With r²SCAN, we obtain for the (110) surface of CuAl2VN4 in I-42m a surface energy per unit area of 1.93 J/m2. Calculations on the (10-11) surface of Ca3Th3F16 in P321 with r²SCAN+rVV10 (remark: perhaps lowered by a distortion) yield a surface energy per unit area of 0.86 J/m2.